{"formula": "Mg3Sb2", "sg": "I-42d", "case": "temperature: 900, bands: hse06, carriers: holes, doping: 19", "xc": "AMSET without the carriers' screening of phonons (r2SCAN's bands fitted to HSE06's, with spin-orbit coupling)", "thermoelectric power from AMSET for 10¹⁹ holes/cm³ at 900 K [μV K⁻¹]": 442, "peak thermoelectric power factor (PF) for holes calculated with AMSET at 900 K [μW/(cm K²)]": 13.4, "maximum p-type power factor along the best axis at 900 K from AMSET [μW/(cm K²)]": 13.6, "ratio of the maximum p-type power factor along the best axis to the worst-axis power factor at the same carrier concentration (AMSET, 900 K)": 1.0, "maximum p-type thermoelectric figure of merit at 900 K (assumed κL)": 0.80}